* Mg2Cd4SeS4Te in Cm: HSEsol (remark: doubtful: it includes the strain energy of another functional's geometry) energy of mixing from Mg2Cd4Se5Te and Mg2Cd4S5Te in the Cm structure 1.360 meV/atom